DFT results

| Crystal | Symmetry | System | Functional | Result |
|---|---|---|---|---|
| InCuI4 | C2/m | 4 GPa | r²SCAN+D3(BJ) | cell length a 12.97 angstrom; length of lattice vector b 4.008 angstrom; unit-cell parameter c 6.886 angstrom; mass density 6.469 g/cm³; nearest-neighbor distance averaged over all atoms 2.803 angstrom; shortest bond length from Cu to its first coordination sphere 2.793 angstrom |
| IrCoNb2 | Pmn21 | - | DFT-r2SCAN | cell length a 4.321 angstrom; length of lattice vector b 5.325 angstrom; unit-cell parameter c 5.323 angstrom; mass density 11.85 g/cm³; nearest-neighbor distance averaged over all atoms 2.575 angstrom; shortest bond length from Ir to its first coordination sphere 2.570 angstrom |